vdW-DF-cx run on double perovskite Ba₂NiOsO₆, lanthanum dopant on a barium site, 1 of 8 replaced (remark: doubtful: it includes the strain energy of another functional's geometry) finished: energy of substitution = -1.49 eV
SOGGA run on Sc-W compound ScW (P4/nmm), (001) facet, 22.5 Å slab finished: work function Φ = 3.03 eV
DFT (r2SCAN) run on SrLa2P2N6 (P-1), neutral P vacancy, 33-atom cell finished: M_tot per cell = 1 μB, maximum local spin moment = 0.190 μB
hybrid DFT (HSE06) run on W₂FeB₂ (tungsten iron boride) (P4/mbm), nickel dopant on an iron site, 1 of 6 replaced (remark: doubtful: the cell isn't fully relaxed) finished: N(E) within ~0.4 eV of EF = 0.317 states/eV per atom, degree of spin polarisation around EF = 13.58 %, M_tot per cell = 12.92 μB, maximum local spin moment = 2.708 μB
WC run on NbSi (niobium silicide) (P2₁3) finished: N(E) within ~0.4 eV of EF = 0.517 states/eV per atom
DFT (r2SCAN) run on wurtzite cadmium selenide (P6₃mc), lutetium dopant on a cadmium site, 1 of 18 replaced finished: energy of substitution = -1.47 eV
DFT (r2SCAN) run on Ru-Ni compound Ru₄Ni₃ (C2/m), (100) facet, 8.5 Å slab finished: average nearest-neighbor distance = 2.467 Å, slab thickness between the outermost nuclei = 7.652 Å, shortest interatomic distance d_min = 2.397 Å
r²SCAN+SOC run on Y₂Pd₆B (yttrium palladium boride) (Fm3̄m), neutral palladium on the yttrium site, 36-atom cell, chemical potentials of the pure elements finished: formation energy E_f = 2.21 eV
HSE12s run on Fe₂GeO₅ (Cmcm), (010) facet, 9.8 Å slab (remark: doubtful: it includes the strain energy of another functional's geometry) finished: surface energy γ = 1.23 J m⁻²
hybrid DFT (HSE06) run on Sn₃Si₂ (tin silicide) (Cm), neutral tin vacancy (site 5 of 6), 30-atom supercell, Si-rich conditions (remark: doubtful: it includes the strain energy of another functional's geometry) finished: formation energy E_f = 1.79 eV
DFT (r2SCAN) run on HgZnO2 (I-42d), (110) surface, 7.0 Å film finished: average nearest-neighbor distance = 1.929 Å, slab thickness between the outermost nuclei = 6.358 Å, shortest interatomic distance d_min = 1.831 Å
DFT (r2SCAN) run on Pt-In-Bi compound Pt₅InBi (P4/mmm) finished: N(E) within ~0.4 eV of EF = 0.362 states/eV per atom